1. PbSnSi₆ (space group R3m, rhombohedral), -1.5% equibiaxial strain in (0001), other strain components zero: PBE total energy per atom referenced to zero strain 6.112 meV/atom, ⟨σ∥⟩ (tension positive) -2.719 GPa
2. Ti₉ZrGe₆ (space group Amm2, orthorhombic): vdW-DF-cx (remark: doubtful: it includes the strain energy of another functional's geometry) enthalpy of formation -0.79 eV/atom